Simulation summary

[r²SCAN] NNb [P-6m2], Au in solid solution, rich limits from the elemental reference phases or the onset of spontaneous vacancy formation, neglecting secondary compound phases (remark: this method missed its lab check): equilibrium activation energy for diffusion by the Nb vacancy mechanism, relative to its most stable site (Nb-rich limit) = 5.90 eV, equilibrium activation energy for diffusion by the Nb vacancy mechanism, relative to its most stable site (N-rich limit) = 3.24 eV
[r²SCAN] CNb [Fm-3m], Ta in solid solution, rich limits from the elemental reference phases or the onset of spontaneous vacancy formation, neglecting secondary compound phases (remark: this method missed its lab check; this route is in doubt): equilibrium activation energy for diffusion by the Nb vacancy mechanism, relative to its most stable site (Nb-rich limit) = 8.22 eV, equilibrium activation energy for diffusion by the Nb vacancy mechanism, relative to its most stable site (C-rich limit) = 8.16 eV
[optB86b-vdW on r2SCAN geometries] NNb2 [P-31m], La in solid solution, rich limits from the elemental reference phases or the onset of spontaneous vacancy formation, neglecting secondary compound phases (remark: the same calculation in r2SCAN missed its lab check): equilibrium activation energy for diffusion by the Nb vacancy mechanism, relative to its most stable site (Nb-rich limit) = 5.82 eV, equilibrium activation energy for diffusion by the Nb vacancy mechanism, relative to its most stable site (N-rich limit) = 4.25 eV
[RPBE on r2SCAN geometries] N3Nb4 [I4/mmm], Li in solid solution, rich limits from the elemental reference phases or the onset of spontaneous vacancy formation, neglecting secondary compound phases (remark: the same calculation in r2SCAN missed its lab check): equilibrium activation energy for diffusion by the Nb vacancy mechanism, relative to its most stable site (Nb-rich limit) = 4.68 eV, equilibrium activation energy for diffusion by the Nb vacancy mechanism, relative to its most stable site (N-rich limit) = 3.31 eV